Na4AgAu (space group P4/mcc), (101) surface
functional: r2SCAN meta-GGA
surface energy: 0.38 J/m²